Computed values

Q: What does r²SCAN+rVV10 give for Mg3Sb2O8 [R-3m]?
A: The electron effective mass m* is 0.33 m0.

Q: What does DFT-PBEsol give for AgMg2InO4 [I-42m]?
A: The electron effective mass m* is 0.20 m0.

Q: What does DFT-PBEsol give for Na2In3Br5 [C2/m] (remark: doubtful)?
A: The electron effective mass m* is 0.42 m0.

Q: What does mTASK give for Li4AuI2Cl [P2/m]?
A: The electron effective mass m* is 0.33 m0.

Task: estimate the DFT-PBEsol result for BaCaCdSe3 [Cmcm].
Answer: electron effective mass m* 0.21 m0

Q: What does WC give for Ag4ZrTe3S [Cm]?
A: The electron effective mass m* is 0.51 m0.

Q: What does TASK give for ZrOHI [R-3m]?
A: The electron effective mass m* is 1.42 m0.

Task: estimate the DFT-r2SCAN result for CuInSiTe4 [I-4] (remark: doubtful).
Answer: electron effective mass m* 0.26 m0

Q: What does HLE17 give for InSe3 [P1]?
A: The electron effective mass m* is 0.38 m0.

Task: estimate the rSCAN result for ordered Mg0.5Hg0.5Te [Pmn21].
Answer: electron effective mass m* 0.10 m0

Q: What does PBEsol+U give for LiY2O3H [Immm]?
A: The electron effective mass m* is 0.50 m0.

Task: estimate the TASK result for Sc7AlN8 [I4/mmm].
Answer: electron effective mass m* 0.28 m0

Q: What does DFT (LDA) give for Sr5AsP7 [Cm]?
A: The electron effective mass m* is 0.37 m0.

Q: What does DFT (LDA) give for CuGaCl4 [I-4]?
A: The electron effective mass m* is 0.46 m0.

Q: What does HISS give for BeCuAgGeSe4 [I-4] (remark: doubtful)?
A: The electron effective mass m* is 0.18 m0.

Task: estimate the DFT-r2SCAN result for CdGaAlSe3Te [P1].
Answer: electron effective mass m* 0.19 m0